compound & system & method & remark & result \\
\hline
gaseous CoCp(NCMe) & name: (acetonitrile)(cyclopentadienyl)cobalt & ωB97M-V//ωB97X-D3(BJ) & a ground state's spin is unsure & cation energy change on optimisation from the neutral molecule's geometry (cation isomerises) -1.24 eV \\
gaseous Cr(C6H6)(CO)2 & name: (benzene)dicarbonylchromium & ωB97M-V//ωB97X-D3(BJ) & a ground state's spin is unsure & energy of the relaxed cation relative to the cation at the neutral geometry -0.55 eV \\
gaseous AsMe2(NEtMe) & name: (ethylmethylamino)dimethylarsine & ωB97M-V//ωB97X-D3(BJ) & - & energy of the relaxed cation relative to the cation at the neutral geometry -0.66 eV \\
gaseous ScCl3(thf) & name: trichloro(tetrahydrofuran)scandium & ωB97M-V//ωB97X-D3(BJ) & - & energy of the relaxed cation relative to the cation at the neutral geometry -0.95 eV \\
gaseous CoCp(C2Me2) & name: (2-butyne)(cyclopentadienyl)cobalt & ωB97M-V//ωB97X-D3(BJ) & a ground state's spin is unsure; spin-contaminated & energy of the relaxed cation relative to the cation at the neutral geometry -0.72 eV \\
gaseous ZrCl3(dmae) & name: trichloro(2-dimethylaminoethoxo)zirconium & ωB97M-V//ωB97X-D3(BJ) & - & cation energy change on optimisation from the neutral molecule's geometry (cation isomerises) -1.90 eV; negative-ion energy change on relaxing from the neutral's geometry -0.54 eV \\
gaseous NbF5(NHMe2) & name: (dimethylamine)pentafluoroniobium & ωB97M-V//ωB97X-D3(BJ) & - & adiabatic minus vertical energy of the cation (relaxed cation is a loose complex of fragments) -2.36 eV; negative-ion energy change on relaxing from the neutral's geometry -0.77 eV \\
gaseous La(NMe2)2(OH) & name: bis(dimethylamido)(hydroxo)lanthanum & ωB97M-V//ωB97X-D3(BJ) & - & energy of the relaxed cation relative to the cation at the neutral geometry -0.75 eV; negative-ion energy change on relaxing from the neutral's geometry -0.13 eV \\